DFT results

At the DFT (r2SCAN) level, the oxygen self-interstitial (Oᵢ) in cassiterite (SnO₂) (spin-polarized, total moment 1 μB at charge state +1 and 0 μB at charge state 0) (remark: one charge would lose its carrier to a band; from an extrapolated curve; such barriers missed their lab check, and real ones can be far lower) shows a Marcus-theory energy barrier to electron capture, initial charge +1 of 0.04 eV, a height of the crossing point above the initial-state minimum in the configuration coordinate diagram, hole capture at q = 0 of 0.33 eV and a Marcus barrier for hole capture in charge state 0 of 0.34 eV.
According to HSE06-D3(BJ)//r²SCAN+rVV10, the reaction ZrBr3* + F* → Zr vacancy + ZrFBr3(g) at a top Zr atom (originally bonded to 6 F; already out on the surface, 6.4 Å from its lattice site) on surface-fluorinated monoclinic ZrO₂(-111) (F coverage: 18.0 atoms/nm²) (with surface reconstruction, 1.33 nm² surface cell) (remark: not checked against measurements; the surface has many rebuilt forms, and lower ones may exist; the surface is metastable, as it has a lower form) has an E_des(etch product) of 2.61 eV.
At the LC-ωPBE-D3(BJ)/SMD//B3LYP-D4 level, SiF₃–NHSi(CH₃)₃ + H2O (aqueous Si–N cleavage assisted by H₃PO₄, SiCN cluster model) (extra explicit waters: 3, etchant: 1 M, mechanism: associative) (remark: this method missed its lab check) shows a Gibbs free energy of association of the separated reactants into the reactant complex at 25 °C of 24.7 kJ mol⁻¹, a ΔG_TS1 relative to the sum of the isolated reactants (Si–O bond making, T = 25 °C) of 35.5 kJ mol⁻¹, a Gibbs energy change from the separated reactants to the first intermediate (adduct) at 25 °C of 20.3 kJ mol⁻¹, a relative Gibbs energy of TS2 (hydrogen transfer, 25 °C, separated reactants as zero) of 20.0 kJ mol⁻¹, a G(INT2, adduct) − G(separated reactants) at 25 °C of -25.3 kJ mol⁻¹ and a Gibbs free energy of TS3 (Si-O bond formation) relative to the separated reactants at 25 °C of -3.7 kJ mol⁻¹.
According to HSE06 on r²SCAN geometries, the Ia-3 phase of In₂O₃ with arsenic incorporated at 3.12% of its indium sites (9.5×10²⁰ dopants per cm³) (periodic supercell, dopant charge state q = 0, site next to 6 O, undoped r2SCAN cell parameters, site point group 1, SOC not included) (remark: not checked against measurements; another form is close in energy, and other methods may prefer it) has an energy shift of the top of the valence band on doping, with the cores of the host atoms lined up of -0.002 eV, a spectral weight retained by the valence band edge of 91 % and an As character at the top of the valence band of 0.1 %.
At the r²SCAN+rVV10 level, the band of the rock of CH3 bonded to Si (mixed with the Si-N stretch of NH2 bonded to Si; the highest in wavenumber of 3 such; 3 modes per cell) at the reacting site after the step N-H* + SiMe3Cl → N-SiMe3* + HCl on β-Si₃N₄(0001) functionalized with NH₂ at 6.0/nm² and NH at 6.0/nm² (1.5 nm² supercell) (remark: such values missed their lab check in r2SCAN+rVV10; the product may have lower forms) shows a min. harmonic freq. in the band of 845 1/cm, a harmonic vibrational frequency of the band's highest mode of 873 1/cm, a harmonic vibrational frequency for an electric field normal to the surface of 865 1/cm and an infrared absorption wavenumber (harmonic approx., in-plane field) of 855 1/cm.
According to B3LYP-D4/C-PCM with 12 explicit outer waters, [CrO₂(C₄H₅O₆)(OH)] (solvent: water) (tetrahedral, singlet, ligand bound by 1 alcohol O, protonated at alcohol O and carboxyl O ×2; ligand, in any protonation state: L-tartrate) has an average of the Cr–O(alcohol) bond lengths of 1.754 Å, an average Cr–O(oxo) bond length of 1.572 Å, an average Cr–O(hydroxide) bond length of 1.725 Å, a number of hydrogen bonds donated to outer-sphere water molecules of 4 and a number of H-bonds accepted by the solute from the outer waters of 3.
According to r²SCAN+rVV10, wurtzite GaN with 12.5% Be and 12.5% Si on the cation sublattice (fully relaxed, one Ga₃₆Be₆Si₆N₄₈ SQS, lowest unconstrained polarization switching pathway found for 48 f.u.) has a VTS per cation of 21.65 Å^3, a c/a ratio at the transition state of 1.648 and a theoretical band-gap energy (at the transition state) of 2.47 eV.
At the RPBE on r²SCAN geometries level, a scandium-for-titanium substitution (ScTi) in tetragonal Ti₂N in #136 (remark: not checked against measurements) shows a Sc impurity formation energy, referenced to bulk Sc and bulk Ti of 0.45 eV.
According to PBEsol on r²SCAN geometries, Cd dissolved in cubic WN in #221 (chemical potentials bounded by the elemental phases or spontaneous vacancy formation, competing compounds not considered) (remark: not checked against measurements) has a Q_int (equilibrium, W-rich, from the most stable site) of 4.96 eV and a Q_int (equilibrium, N-rich, from the most stable site) of 6.06 eV.
At the RPBE on r²SCAN geometries level, Re on Al's site in IrAl in Pm-3m (remark: not checked against measurements) shows a Re impurity formation energy, referenced to bulk Re and bulk Al of 4.24 eV.
At the rev-vdW-DF2 level, H₂O on the (0001) face of ruthenium precovered by 1,3-cyclohexadiene at 1.9 per nm² (1.59 nm² cell, chd: 1,3-cyclohexadiene) (remark: this method missed its lab check on clean surfaces; the clean surface's cell may differ in width) shows a weakening of adsorption relative to the clean surface (positive if weaker) of 0.09 eV.
According to ωB97M-V/SMD//B3LYP-D4, the reaction of H₃O⁺(aq) with the InN model cluster In(OH)₂(H₂O)-NH₂ that hydrolyzes the In–N bond (3 extra explicit H2O, [etchant] = 1 M, hydrolysis pathway) (remark: this method missed its lab check; the metal has fewer neighbors than in many solids, so may react far more easily than its film; the metal may hold too few waters; ωB97M-V's barriers on metals are below measured ones) has an in vacuo electronic energy contribution to the free energy of activation at 25 °C of 39.3 kJ mol⁻¹, an implicit solvation contribution to the free energy barrier at 25 °C of 17.7 kJ mol⁻¹, a ZPE part of the Gibbs barrier (25 °C) of -2.1 kJ mol⁻¹, a ΔH_therm contribution to ΔG‡(25 °C) of -0.7 kJ mol⁻¹ and an entropy term (-TΔS) of the free energy barrier at 25 °C of 1.1 kJ mol⁻¹.
According to hybrid DFT (HSE06), In on Hf's site next to Nb on Hf's site in monoclinic HfO2 in P21/c (net spin 1 μB at charge -1 and 2 μB at charge -2, in a metastable form at charge -1) (remark: the pair isn't bound at some charges; the host also self-traps holes; such values missed their lab check) has a luminescence band width at 0 K for capture of a hole by the defect with charge -2 of 0.55 eV.
According to r²SCAN molecular dynamics, the recoil ejection of TiH from the surface of initially clean TiN(100) surface with H added to a coverage of 11.2 × 10¹⁴ cm⁻² (outward-normal kick to TiH (4× Ti-N, 1× Ti-H surface bonds, Ti at −2.67 Å relative to the highest atom), 0.71 nm² cell area, 0 K, one trajectory, 8.857 eV recoil) has a peak force opposing TiH ejection of 3.74 eV/Å, an outward z-displacement of TiH at the point of maximum force of 1.27 Å, an outgoing polar angle θ_out of TiH at the point of escape of 36 degrees, a translational kinetic energy of TiH parallel to the surface at the moment of escape of 0.17 eV, a rotation-vibration kinetic energy of the TiH fragment as it breaks free of the surface of 0.01 eV and a slab kinetic energy at the moment of TiH escape of 0.67 eV.
According to DFT-LDA, Pca2_1 ZrO₂:Mg with 3.12% Mg on the cation sublattice and 1.56% compensating plus 1.56% uncompensated V_O on the O sublattice (0 GPa, Zr₃₁MgO₆₂ quasirandom supercell, single configuration) (remark: not checked against measurements) has a mean strain-clamped static permittivity, electronic plus ionic of 25.1, an average ion-clamped dielectric constant ε∞ of 5.64, an εaa(0) at fixed strain, a being the long axis of 21.1, a static dielectric constant along b at fixed strain of 26.4 and a polar-axis (c) static dielectric constant, strain-clamped of 27.9.
At the r²SCAN + transition-state theory with a kT/h prefactor level, a pristine Si-O bond near the interface of a HfO₂/SiO₂ stack on the Si(110) substrate (1.0 Å into the amorphous SiO2 from interface 1, the upper (110) face of Si against SiO2, total charge 0, reaction: among the atoms of Si-O + HF, a step that breaks O-H and F-H and forms O-H, Si-F, O-Hf and Si-F) (remark: one path at one site in one model; a more direct path may be much lower; not checked against measurements) shows a lg(kf/s⁻¹), ZPE-corrected, at 125 °C of 2.2, a lg(kf/s⁻¹), ZPE-corrected, at 400 °C of 6.8, a decadic logarithm of the ZPVE-corrected rate constant of the reverse reaction in s⁻¹ at 125 °C of 8.8 and a decadic logarithm of the ZPVE-corrected rate constant of the reverse reaction in s⁻¹ at 400 °C of 10.7.
According to LAK on r²SCAN geometries, Se-substituted InN (P63mc, N-site dopant fraction 1.39%, dopant density 4.5×10²⁰ cm⁻³) (neutral dopants in a periodic supercell, undoped r2SCAN lattice parameters, without SOC) (remark: the same calculation in HSE06 missed its lab check) has a Fermi level relative to the valence band maximum of 1.532 eV, a doping-induced increase in optical bandgap of 1.289 eV, an electron Drude effective mass of 0.326 m0 and an unscreened Drude plasma energy of 1.37 eV.
At the DFT (r2SCAN) level, N diffusion along the coincidence interface of Mo(110) with N-terminated WC-type TaN(0001) (commensurate 15:14 interface supercell, rotated 0.4°, TaN strained 1.4%/-0.7%) (remark: this method missed its lab check; an idealized interface) shows an energy of substitutional N relative to the lowest-energy N configuration there of 1.41 eV and an excess energy of N on an interstitial site over the most favorable N configuration there of 0.00 eV.
According to DFT (r2SCAN), a Zn atom (bonded to 4 O; 3.96 Å from the defect) at an O vacancy (charge +2; the missing O was bonded to 1 In and 3 Zn; nearest metals Zn at 1.8 Å, Zn at 2.0 Å, Zn at 2.2 Å, In at 2.4 Å and Ga at 3.5 Å) in a-In–Ga–Zn–O with cation ratio In:Ga:Zn = 1:1:4 (remark: not checked against measurements; a learned potential made the glass; without the cell's charged background, about 0.2 eV higher per unit of positive charge; with the core hole its sign may differ) has an initial-state ΔBE(Zn 1s) vs. the Zn mean in the defect-free film of 0.19 eV and a change in the atom's initial-state Zn 1s binding energy on introducing the defect of -0.15 eV.
According to DFT (r2SCAN), an O atom (bonded to 2 In and 1 Zn; 3.80 Å from the defect) at an O vacancy holding two H (charge +2; as one H on metal and a hydroxyl; the missing O was bonded to 4 In; nearest metals In at 2.1 Å, In at 2.3 Å, In at 2.5 Å, In at 2.6 Å and Ga at 3.3 Å) in a-In–Ga–Zn–O with cation ratio In:Ga:Zn = 4:1:1 (remark: such values missed their lab check; a learned potential made the glass) has a ¹⁷O NMR quadrupolar coupling parameter C_Q of 3.90 MHz and a quadrupolar asymmetry of 0.39.
At the r²SCAN+rVV10 with HSE06 band edges level, C on Cd's site in Mg3CdTe4 in P-43m (an ordered alloy) (remark: spin-orbit coupling matters here, and is left out; the host's gap may be too narrow) shows an E(+1/+2) - E_VBM of 0.43 eV, an E_CBM - E(+1/+2) of 2.32 eV, an E(0/+1) - E_VBM of 0.92 eV and an E_CBM - E(0/+1) of 1.83 eV.
According to harmonic transition-state theory on r²SCAN+rVV10//rev-vdW-DF2, the dissociation of adsorbed MoOCl₄ into adsorbed MoOCl₃ and Cl on the H-covered, Si-terminated Mo₃Si(110) surface (14.8 H nm⁻²) (1.35 nm² surface supercell) (remark: the same calculation in rev-vdW-DF2 missed its lab check on clean surfaces' barriers; the saddle has no imaginary mode on a rigid slab; the layer rearranges into a higher form than its reference, and a lower one may exist; any barrier to entering the layer is left out; may be too fast, as any rise to the separated fragments isn't counted) has a base-10 logarithm of the reaction probability per incident gas molecule at 300 °C, if not blocked by the layer of 0.0.
At the PBE0-D3(BJ) on r²SCAN+rVV10 geometries level, the reaction Si-O + CH3OH → Si-OCH3 + H-O of one molecule with one Si-O bond in amorphous SiOCN network in which 11% of the atoms are hydrogen (simulation cell Si₄₀O₄₀N₁₈C₁₀H₁₄) (at the bond with the lowest TS energy found) (remark: barely checked against measurements; the glass is a bond-switching model; probably about 0.2 eV too low, to judge by coupled cluster on molecules) shows an E_act with respect to the molecule's most favorable state next to the bond of 0.94 eV.
According to DFT (r2SCAN), an O atom (bonded to 2 In and 2 Zn; 2.75 Å from the defect) at an O vacancy holding one H (charge -1; as H on metal; the missing O was bonded to 1 In and 3 Zn; nearest metals Zn at 1.9 Å, Zn at 2.0 Å, Zn at 2.1 Å, In at 2.6 Å and Zn at 3.1 Å) in amorphous In-Zn oxide (In:Zn = 1:5) (remark: not checked against measurements; a learned potential made the glass; metals trap two of the electrons, and in HSE06 such forms are almost never as stable as charge +1; without the cell's charged background, about 0.2 eV higher per unit of positive charge; with the core hole its sign may differ) has an initial-state ΔBE(O 1s) vs. the O mean in the defect-free film of -0.23 eV and a change in the atom's initial-state O 1s binding energy on introducing the defect of 0.00 eV.